Calculated properties

Ga2CrAlO6 (R3, No. 146) was studied in SevenNet-l3i5 (machine-learned potential), where its second-order elastic constant C44 equals 90.24 GPa, its highest Γ-point phonon frequency of the simulation cell equals 659.2 1/cm, its Voigt-Reuss-Hill Poisson ratio ν_VRH equals 0.296, its v_L (polycrystal) equals 7.871 km/s, its speed of sound (shear waves, polycrystal) equals 4.235 km/s and its θ_D from elastic constants equals 658.6 K. Sc2InN3 (I4/mmm, No. 139) was studied in HSE06, where its second-order elastic constant C44 equals 157.8 GPa, its Voigt-Reuss-Hill Poisson ratio ν_VRH equals 0.223, its v_L (polycrystal) equals 8.234 km/s, its speed of sound (shear waves, polycrystal) equals 4.915 km/s and its θ_D from elastic constants equals 712.8 K. Sn3S5Se (P31m) was studied in SevenNet-l3i5+D3(BJ) (machine-learned potential), where its second-order elastic constant C44 equals 9.08 GPa and its Voigt-Reuss-Hill Poisson ratio ν_VRH equals 0.267. Within PET-OMat-S (machine-learned potential), Hf2C (P-3m1, No. 164) is found to have a second-order elastic constant C44 of 14.59 GPa, a Voigt-Reuss-Hill Poisson ratio ν_VRH of 0.347, a v_L (polycrystal) of 4.119 km/s, a speed of sound (shear waves, polycrystal) of 1.994 km/s and a θ_D from elastic constants of 261.7 K. Within PET-OMAD-S (machine-learned potential), Ti4CSb2 (I4/mmm, No. 139) is found to have a second-order elastic constant C44 of 20.22 GPa, a Voigt-Reuss-Hill Poisson ratio ν_VRH of 0.333, a v_L (polycrystal) of 4.996 km/s, a speed of sound (shear waves, polycrystal) of 2.501 km/s and a θ_D from elastic constants of 325.7 K. Within PET-OMat-S (machine-learned potential), Sr2Pd4P3 (I-4m2, No. 119) is found to have a second-order elastic constant C44 of 35.50 GPa, a Voigt-Reuss-Hill Poisson ratio ν_VRH of 0.329, a v_L (polycrystal) of 4.633 km/s, a speed of sound (shear waves, polycrystal) of 2.341 km/s and a θ_D from elastic constants of 291.3 K. Within MACE-MPA-0 (machine-learned potential), WCo8 (I4/mmm) is found to have a second-order elastic constant C44 of 153.6 GPa, a Voigt-Reuss-Hill Poisson ratio ν_VRH of 0.276, a v_L (polycrystal) of 5.890 km/s, a speed of sound (shear waves, polycrystal) of 3.277 km/s and a θ_D from elastic constants of 485.1 K. Within PET-MAD-S 1.6+D3(BJ) (machine-learned potential), K2PbSnAs2 (P3m1, No. 156) is found to have a second-order elastic constant C44 of 22.17 GPa, a Voigt-Reuss-Hill Poisson ratio ν_VRH of 0.241, a v_L (polycrystal) of 3.302 km/s, a speed of sound (shear waves, polycrystal) of 1.928 km/s and a θ_D from elastic constants of 202.2 K.